Within r²SCAN, Zn2NF in No. 33 is found to have an average phonon frequency of the Zn atoms of 176 cm-1, an average phonon frequency of the N atoms of 603 cm-1 and an average phonon frequency of the F atoms of 211 cm-1. Hole carriers in PtTiSi in No. 216 was studied in HSE06 + spin-orbit coupling, where its thermopower at 900 K for a doping level of 1e+18 cm⁻³ equals 773 μV/K, its thermopower at 900 K for a doping level of 1e+19 cm⁻³ equals 576 μV/K, its thermopower at 900 K for a doping level of 1e+20 cm⁻³ equals 379 μV/K and its thermopower at 900 K for a doping level of 1e+21 cm⁻³ equals 195 μV/K.